Computed values

Calculations on the reactant complex of the gas-phase protolysis Cu(hfac)(vtms) + H2O2 → Cu(vtms)(OOH) + Hhfac (singlet; Hhfac: hexafluoroacetylacetone (enol), hfac: hexafluoroacetylacetonate, vtms: vinyltrimethylsilane, SiC5H12) with PW6B95-D3(BJ)//ωB97X-D3(BJ) (remark: not checked against measurements) yield an enthalpy at 298 K relative to the separated reactants of -31.0 kJ/mol. With HSE06 (relaxed in HSE06), we obtain for an O vacancy in amorphous In-Zn oxide (In:Zn = 1:3) (153-atom sample no. 2, Fermi level at the conduction band minimum, against ½O2) (remark: a learned potential made the glass; not checked against measurements; corrected for the glass's own relaxation) a formation energy at the most stable site (charge +2) of 1.61 eV.